r²SCAN+SOC gives Be1 Cd4 S4 Se1 (R3m) (remark: doubtful: it includes the strain energy of another functional's geometry) a formation energy of -0.79 eV per atom.